Computed values

[r²SCAN] MgLaAu2Zn2 [P-3m1], (10-10) surface, 3.9 Å film: electronic DOS in a window of about ±0.2 eV centered on the Fermi energy = 0.531 states/eV per atom
[LDA] Cu₂MgS₄Si [Pmn2₁, orthorhombic], Ga_Mg, 1 in 4: total spin moment per cell = 0.923 Bohr magnetons, largest single-site spin moment (m_max) = 0.338 Bohr magnetons